Computed values

Formula & System & Functional & Remark & Result \\
\hline
zinc-blende SiGe & $\mathrm{Hg_{Si}}$, an ordered alloy, charge -1, spin 1/2, about Cs symmetry, nucleus: Ge with 3 Si at 2.37 to 2.38 Å and 1 Hg at 2.63 Å, with the most spin & PBEsol on HSE06 geometries & sensitive to the k-mesh & net unpaired spin inside the atomic Voronoi polyhedron 0.194 electrons \\
bare monoclinic HfO2(001) & etch step *HfF2 + HF(g) → *HfF2-F + H (on 1 O), where F is shared with Hf (HF splitting its H-F bond; once the site has reacted with 2 HF), 1.06 nm² cell & r2SCAN+rVV10 & not checked against measurements; other bonds change too; the surface is metastable, as it has a lower form & energy change for the same dissociation on going from isolated reactants to the most stable product identified (whose bonding need not match the equation) -1.70 eV \\
amorphous Al$_{2}$O$_{3}$ surface at a coverage of 7.2 F atoms per nm² & surface Al atom (bonded to F and 3 O; 1.6 Å below the adsorbate-free surface's top heavy atom) beside intact adsorbed AlMe2(OiPr), coverage 0.90 per nm² & r2SCAN on r2SCAN+rVV10 geometries & one small patch, and a learned potential made the glass; the surface is metastable, as it has a lower form; a bond of the surface opens & Al Bader charge (ground state) 2.49 e; final-state partial charge on Al from Bader analysis, including the charge of the core hole 2.96 e \\
aqueous reaction with reactants HBr and AlCl₂(PH₂)(H₂O) and products PH₃ and AlBrCl₂(H₂O) & un-ionized molecules at 1 M in pure water, without explicit solvation & DLPNO-CCSD(T)/CBS//B3LYP-D4 plus ωB97M-V/SMD solvation & checked against only a few measurements & ΔG of reaction (25 °C) -115.5 kJ/mol \\